At the DD-RSH-CAM level, K on Mo's site in 2H-MoS2 (space group P63/mmc) shows a distance from the K atom to its nearest neighbour, S (charge 0) of 2.60 Å, a displacement of the K atom from the lattice site (charge 0) of 0.59 Å, a distance from the K atom to its nearest neighbour, S (charge -1) of 2.62 Å, a displacement of the K atom from the lattice site (charge -1) of 0.40 Å, a distance from the K atom to its nearest neighbour, S (charge -2) of 2.67 Å and a displacement of the K atom from the lattice site (charge -2) of 0.04 Å.
According to hybrid DFT (HSE06), a K interstitial in 2H-WS2 has a distance from the K atom to its nearest neighbour, S (charge +1) of 2.65 Å.